Calculated properties

* monoclinic Sr4Se3S (space group P2/c, no. 13): r2SCAN+rVV10 elastic constant C44 40.8 GPa, elastic constant C55 40.8 GPa, elastic constant C66 32.3 GPa, elastic constant C15 -12.0 GPa, elastic constant C25 11.9 GPa, elastic constant C35 0.0 GPa
* Tl2Ac2HfS6 (space group C2/m): r2SCAN+rVV10 avg. Bader charge (Tl) 0.61 e, avg. Bader charge (Ac) 2.06 e, avg. Bader charge (Hf) 2.26 e, avg. Bader charge (S) -1.27 e
* hexagonal Ca10Si3O12(SO4)3F2 (space group P-6, no. 174): HSE06 calculated minimum direct band gap 6.36 eV, calculated band gap in the presence of spin-orbit coupling 6.36 eV
* rhombohedral Pa6UN12 (space group R-3, no. 148): r2SCAN mh (∥ ab) 2.6 m_0, hole effective mass along c 3.9 m_0
* orthorhombic Nd3MoO7 (space group P212121, no. 19): r2SCAN+U (remark: 4f levels left out) calculated Eg 1.68 eV
* orthorhombic Rb2CdTiS4 (space group Pmmn, no. 59): r2SCAN + SOC spin splitting of the valence band 0.00 meV, spin-splitting coefficient αVB 0.00 eV Å, spin splitting of the conduction band 0.00 meV, spin-splitting coefficient α for conduction electrons 0.00 eV Å
* monoclinic Zr3Ag2Ga4 (space group C2/m, no. 12): r2SCAN mean imaginary dielectric constant ε₂ due to interband transitions at wavelengths of 800 to 2500 nm 27
* TaCoGa (space group P-62m): r2SCAN abs. cross section per particle volume (small sphere in water, 400–700 nm) 7.9 μm²/μm³, abs. cross section per particle volume (small sphere in water, 700–1350 nm) 2.0 μm²/μm³
* full-Heusler Fe2NbAl: r2SCAN elastic constant C11 424 GPa, elastic constant C12 129 GPa, elastic constant C44 149 GPa
* tetragonal Mg6AgGa (space group I4/mmm, no. 139): r2SCAN (ρλ)_max (worst transport axis) 11.2 ×10⁻¹⁶ Ω m²
* monoclinic Pt3Sn2Ge2 (space group C2/m, no. 12): r2SCAN abs. cross section per particle volume (small sphere in water, 400–700 nm) 15 μm²/μm³, abs. cross section per particle volume (small sphere in water, 700–1350 nm) 4.6 μm²/μm³
* monoclinic C10H10BaO8S2 (space group C2/c, no. 15): r2SCAN+rVV10 calculated volume deformation potential of the minimum direct band gap 0.79 eV, bulk modulus under hydrostatic loading 20.3 GPa